DFT (LDA) predicts that ordered CuIn0.5Ga0.5O2 (P-3m1) has a volume per atom of 12.1 Å^3/atom.